{"compound": "SiO2/Al0.25Ga0.75N (polar faces)", "system": "added F atom (bonded to 1 Al at 1.67 Å; 0.8 Å into the amorphous SiO2 from the interface at the metal face (0001) of Al0.25Ga0.75N) at a Ga dangling bond (backed by three N) with added F (charge 0; at the interface at the metal face (0001) of Al0.25Ga0.75N) in a stack", "method": "HSE06", "remark": "one small model of the interface; the passivant doesn't stay bonded at the defect; the defect has rebonded away from its first site", "IAO atomic charge of fluorine in the electronic ground state [e]": -0.57}